Calculations on Ca4SSb2 (space group I4/mmm, No. 139) with r2SCAN+rVV10 yield a mean atoms-in-molecules (AIM) charge on Ca of 1.43 e, a mean atoms-in-molecules (AIM) charge on Sb of -2.08 e and a mean atoms-in-molecules (AIM) charge on S of -1.57 e. Calculations on B6GaO18Sr6Y (space group R-3, No. 148) with r²SCAN yield a 11 component of the elastic stiffness tensor in Voigt notation of 143 GPa, a 12 component of the elastic stiffness tensor in Voigt notation of 49.9 GPa, a 13 component of the elastic stiffness tensor in Voigt notation of 60.8 GPa, a 33 component of the elastic stiffness tensor in Voigt notation of 208 GPa, a 44 component of the elastic stiffness tensor in Voigt notation of 46.8 GPa and a 14 component of the elastic stiffness tensor in Voigt notation of -1.5 GPa. With r²SCAN, we obtain for GePdSr (space group P2_13, No. 198) a reflectivity at 450 nm of 50 %, a reflectivity at 550 nm of 52 %, a reflectivity at 633 nm of 50 % and a reflectivity at 650 nm of 51 %. Calculations on C12H22CoO6 (space group P-1, No. 2) with r2SCAN+rVV10 yield a ΔE to next VB (same spin) of 0.30 eV and an energy offset to the valence-band maximum of the other spin channel of 0.40 eV. With r²SCAN, we obtain for GaHf2V3 (space group R-3m, No. 166) an absolute value of the nuclear quadrupole coupling constant of vanadium of 2.49 MHz, a highest nuclear quadrupole resonance frequency of vanadium of 0.523 MHz, a Ga-site Vzz of -7.04 ×10²¹ V/m², an electric field gradient asymmetry η at the gallium nucleus of 0.13, an absolute value of the nuclear quadrupole coupling constant of gallium of 29.1 MHz and a highest nuclear quadrupole resonance frequency of gallium of 14.6 MHz. With r²SCAN, we obtain for the 119Sn Mössbauer parameters of F6ReSn (space group Fm-3m, No. 225) an isomer shift (IS) at the Sn site relative to CaSnO3 or SnO2 of 4.66 mm/s and an electric quadrupole splitting at the tin nucleus of 0.00 mm/s. With r²SCAN, we obtain for Ga2LaSr (space group Amm2, No. 38) a formation energy of -0.56 eV/atom. With r2SCAN+rVV10, we obtain for BrF4·2HF (space group Pc, No. 7) a net spin moment of 0.00 μB/atom. With r2SCAN+U, we obtain for Ba2BiO6Pu (space group C2/m, No. 12) a net spin moment of 0.00 μB/atom. With r2SCAN+rVV10, we obtain for Cs2U2ZrSe6 (space group C2/m) a U magnetic moment of 2.52 μ_B and a Zr magnetic moment of 0.24 μ_B. Calculations on Ni3PtSi4 (space group P2_1/m, No. 11) with r²SCAN yield a DOS(EF) of 0.27 per eV per atom. Calculations on AlInSe2Te2Zn (space group P1, No. 1) with r2SCAN+rVV10 yield a mean atoms-in-molecules (AIM) basin volume for Zn of 15.9 Å³, a mean atoms-in-molecules (AIM) basin volume for In of 22.3 Å³, a mean atoms-in-molecules (AIM) basin volume for Al of 7.4 Å³, a mean atoms-in-molecules (AIM) basin volume for Te of 41.8 Å³ and a mean atoms-in-molecules (AIM) basin volume for Se of 35.0 Å³. With r2SCAN+rVV10, we obtain for As2Au3Rb3 (space group R-3m, No. 166) an electron effective mass in the ab plane of 0.25 mₑ and an electron effective mass along c of 1.1 mₑ. Calculations on Ac3Cu2CmO8 (space group P4mm, No. 99) with r2SCAN+U yield a number of electrons in occupied 6d states per curium atom of 1.2, a Cm 6d band centre vs. EF (occupied states) of -2.87 eV, a number of electrons in occupied 5f states per curium atom of 7.1, a Cm 5f band centre vs. EF (occupied states) of -1.12 eV, an occupation n_2p per O atom of 4.8 and a mean energy of the filled oxygen 2p states measured from the Fermi level of -2.31 eV. With r²SCAN, we obtain for AuGe2LaMg (space group I-4m2, No. 119) a plasma frequency of 3.55 eV, an rms band velocity at the Fermi level of 4.29 ×10⁵ m/s, a λ × ρ0 of 19.0 ×10⁻¹⁶ Ω m², a min. plasma freq. of 3.07 eV, a largest principal plasma frequency of 4.34 eV and a ρ0λ along the best axis of 11.9 ×10⁻¹⁶ Ω m². Calculations on BaO6Ta2 (space group C2/m, No. 12) with r²SCAN yield a density of states effective mass for electrons of 1.8 mₑ, a CB effective density of states at 300 K of 6e+19 cm^-3, an energy difference between the first and second conduction bands of 0.51 eV, a mh* of 1.7 mₑ, an effective hole mass for density of states calculations of 3.9 mₑ and an effective density of states in the valence band at 300 K of 1.9e+20 cm^-3. With HSE, we obtain for Cl6Cs2MnZn (space group Fm-3m, No. 225) a highest Mn on-site moment magnitude within atom-centered spheres of 4.50 μ_B. With r²SCAN, we obtain for InMg2Rh (space group P6_3/mmc, No. 194) a mean atoms-in-molecules (AIM) basin volume for Mg of 7.1 Å³, a mean atoms-in-molecules (AIM) basin volume for Rh of 36.5 Å³ and a mean atoms-in-molecules (AIM) basin volume for In of 26.2 Å³. Calculations on Bi2OS2 (space group Ibam) with r2SCAN with spin–orbit coupling yield a SOC-induced valence-band spin splitting of 0.00 meV, a linear-in-k valence-band spin-splitting parameter of 0.00 eV Å, a spin-orbit-induced spin splitting in the conduction band of 0.00 meV and a coefficient α of the linear-in-k spin splitting in the conduction band of 0.00 eV Å. With r2SCAN+rVV10, we obtain for C8H10F3N3O4 (space group P1) an a-axis hole mass mh,a of 3.1 mₑ. With r²SCAN, we obtain for AuRh5Ti2 (space group Pbam, No. 55) a CIELAB lightness L* of 84, an a* coordinate in CIELAB color space of 1, a b* value of -5 and a CIELAB chroma of 5. Calculations on Mg4Ir2InGe (space group P-6m2) with r²SCAN yield an ε1 at 633 nm of -3.5 and an imaginary part of the relative permittivity at 633 nm of 16. Calculations on TiIr2Pd (space group P4/mmm) with r²SCAN yield a reflectivity at 450 nm of 68 %, a reflectivity at 550 nm of 65 %, a reflectivity at 633 nm of 64 % and a reflectivity at 650 nm of 64 %. With r2SCAN+rVV10, we obtain for Al5LiSe8 (space group P-42m, No. 111) a density of states effective mass for electrons of 0.60 mₑ, a CB effective density of states at 300 K of 1.2e+19 cm^-3, an energy difference between the first and second conduction bands of 0.04 eV, a mh* of 1.0 mₑ, an effective hole mass for density of states calculations of 3.9 mₑ and an effective density of states in the valence band at 300 K of 2e+20 cm^-3. Calculations on Bi2Pb3S6 (space group C2/m, No. 12) with r2SCAN+rVV10 yield an energy separation ΔE to the next valence band of 0.23 eV. With r²SCAN, we obtain for AuPd2Zn3 (space group P4/mmm, No. 123) a volume-specific absorption cross-section σ_abs/V of a small sphere in H₂O (400–700 nm) of 32 μm²/μm³ and a volume-specific absorption cross-section σ_abs/V of a small sphere in H₂O (700–1350 nm) of 1.9 μm²/μm³. Calculations on DyTmH2Cl4 (space group P-6m2) with r2SCAN+rVV10 yield a density of states effective mass for electrons of 3.6 mₑ, a CB effective density of states at 300 K of 1.7e+20 cm^-3, an energy difference between the first and second conduction bands of 0.02 eV, a mh* of 1.9 mₑ, an effective hole mass for density of states calculations of 2.2 mₑ and an effective density of states in the valence band at 300 K of 8.1e+19 cm^-3. Calculations on Cl8CsLi2Os (space group P-1, No. 2) with HSE yield a theoretical VBM–CBM gap of 1.66 eV. Calculations on Fe2Ir3Rh (space group Cmcm, No. 63) with r²SCAN yield a plasma frequency of 3.54 eV, an rms band velocity at the Fermi level of 3.28 ×10⁵ m/s, a λ × ρ0 of 14.4 ×10⁻¹⁶ Ω m², a min. plasma freq. of 3.10 eV, a largest principal plasma frequency of 3.74 eV and a ρ0λ along the best axis of 14.0 ×10⁻¹⁶ Ω m². Calculations on ordered Sn0.5Ge0.5Se (space group P2_1/m, No. 11) with r2SCAN+rVV10 yield a theoretical rate of change of the minimum vertical gap with the natural logarithm of volume of 3.72 eV and a bulk modulus B of 26.9 GPa. Calculations on F8Mn2Ti (space group C2/m, No. 12) with r2SCAN+U yield a 44 component of the elastic stiffness tensor in Voigt notation of 18.9 GPa, a 55 component of the elastic stiffness tensor in Voigt notation of 21.0 GPa, a 66 component of the elastic stiffness tensor in Voigt notation of 13.4 GPa, a 15 component of the elastic stiffness tensor in Voigt notation of -37.1 GPa, a 25 component of the elastic stiffness tensor in Voigt notation of -7.5 GPa and a 35 component of the elastic stiffness tensor in Voigt notation of -21.8 GPa. With r²SCAN, we obtain for As5Ca3Ni6 (space group Pmmn, No. 59) a mean atoms-in-molecules (AIM) charge on Ca of 1.39 e, a mean atoms-in-molecules (AIM) charge on Ni of -0.08 e and a mean atoms-in-molecules (AIM) charge on As of -0.74 e.